{"compound": "CaLaNS", "space_group": "R3m", "method": "r²SCAN", "5d orbital population per La atom (occupied states)": 1.8, "mean energy of the filled lanthanum 5d states measured from the valence band edge [eV]": -2.11, "4f orbital population per La atom (occupied states)": 0.2, "mean energy of the filled lanthanum 4f states measured from the valence band edge [eV]": -0.68, "2p orbital population per N atom (occupied states)": 4.2, "mean energy of the filled nitrogen 2p states measured from the valence band edge [eV]": -0.48}
{"compound": "CrTeSe", "space_group": "P21/m", "method": "r2SCAN+rVV10", "Cr-3d N(E_F) per eV per Cr atom": 0.38, "Te-5s N(E_F) per eV per Te atom": 0.014, "Te-5p N(E_F) per eV per Te atom": 0.51, "Se-4p N(E_F) per eV per Se atom": 0.32}
{"compound": "RhInBi", "space_group": "F-43m", "method": "r²SCAN", "N(E_F) including spin-orbit coupling [per eV per atom]": 0.41}
{"compound": "Ge2SiF8", "space_group": "C2/m", "method": "r2SCAN+rVV10", "2p orbital population per F atom (occupied states)": 5.6, "mean energy of the filled fluorine 2p states measured from the valence band edge [eV]": -3.86}
{"compound": "Cs2WOCl5", "space_group": "I4mm", "method": "r2SCAN+U+rVV10", "ΔE_f [eV atom⁻¹]": -1.86}
{"compound": "KTl2Co2F7", "space_group": "C2", "method": "r2SCAN+U", "maximum spin moment within an atomic sphere [Bohr magnetons]": 2.62, "energy by which the best altermagnetic configuration is favored over the best non-altermagnetic one [meV per magnetic atom]": -31}
{"compound": "Y4TeS2", "space_group": "R-3m", "method": "r2SCAN+rVV10", "Te-site V_zz [×10²¹ V/m²]": 9.76, "asymmetry parameter of the electric field gradient at Te": 0.00, "S-site V_zz [×10²¹ V/m²]": -0.68, "asymmetry parameter of the electric field gradient at S": 0.00, "absolute value of eQV_zz/h at the sulfur nucleus [MHz]": 1.14, "frequency of the uppermost S NQR line [MHz]": 0.569}
{"compound": "ordered Cs0.5Rb0.5S", "space_group": "Pnma", "method": "r2SCAN+rVV10", "convex hull distance ΔE_hull [meV per atom]": 3, "E_coh per atom [eV atom⁻¹]": 3.07, "calculated density [g/cm³]": 3.22}